Calculated properties

crystal & space group & case & observed & method & remark & result \\
\hline
cubic Mn$_{3}$Sn & #225 & uniaxial [001] strain of -1.5% & - & rVV10 & not the ground state; doubtful & net spin moment 0.25 μB per atom \\
orthorhombic Cd$_{4}$MgTe$_{7}$Zn$_{2}$ & #44 & uniaxial [100] strain of +1% & - & r2SCAN meta-GGA & - & cell volume per atom 33.2 Å³ per atom \\
tetragonal PtRh$_{3}$Y$_{4}$ & #123 & +1% (110) biaxial strain & - & DFT (PBEsol) & - & near-Fermi-level density of states (DOS, window half-width ≈ 0.2 eV) 0.500 states/eV per atom; mean biaxial stress (tension positive) 1.525 GPa \\
tetragonal Ca$_{3}$Hf$_{2}$S$_{7}$ & #139 & - & - & MVS & - & calculated minimum direct band gap 1.458 eV \\
tetragonal As$_{4}$BiGa$_{8}$P$_{2}$Sb & #121 & - & - & DFT (PBEsol) & - & formation energy per atom -0.22 eV/atom \\
tetragonal CuGd$_{2}$O$_{4}$ & #139 & uniaxial [100] strain of -0.8% & unstrained CuGd2O4 (I4/mmm): optical gap = 1.36 eV & DFT (PBEsol) & - & calculated E$_{gap}$ 0.00 eV \\
chalcopyrite AgAlS$_{2}$ & #122 & - & band gap = 3.13 eV (chalcopyrite) & vdW-DF-cx & - & calculated minimum direct band gap 2.032 eV \\
B2 CoGa & Pm-3m & - & - & GW (G0W0@PBE) & - & near-Fermi-level density of states (DOS, window half-width ≈ 0.2 eV) 0.680 states/eV per atom; Fermi-surface average of v$_{F}$ 2.192 10⁵ m/s \\
tetragonal Ir$_{2}$Si$_{2}$Sr & #139 & +3% strain along [100], no Poisson relaxation & - & r2SCAN meta-GGA & - & near-Fermi-level density of states (DOS, window half-width ≈ 0.2 eV) 0.242 states/eV per atom; E(ε) − E(0) 13.89 meV atom⁻¹; uniaxial tensile stress (negative in compression) 8.190 GPa \\
trigonal CuO$_{6}$SrTe & #163 & +0.8% (0001) biaxial strain & - & PET-OMat-S (machine-learned potential) & - & E(ε) − E(0) 1.237 meV atom⁻¹; mean biaxial stress (tension positive) 1.720 GPa \\
monoclinic Al$_{5}$As$_{2}$N$_{3}$ & #5 & - & - & MACE-MPA-0+D3(BJ) (machine-learned potential) & - & isotropic shear modulus μ (Hill approximation) 53.42 GPa; VRH Young's modulus 142.6 GPa; Poisson's ratio (Voigt–Reuss–Hill average) 0.335; empirically estimated Vickers hardness 8.066 GPa; longitudinal sound speed in the polycrystalline material 7.522 km s⁻¹; transverse wave speed c$_{T}$ in a polycrystalline solid 3.751 km s⁻¹ \\
orthorhombic F$_{2}$I$_{2}$Ru & #65 & - & - & rVV10 & doubtful: the result may have an error that comes from the set-up or the analysis & maximum site-projected spin moment 0.973 Bohr magnetons \\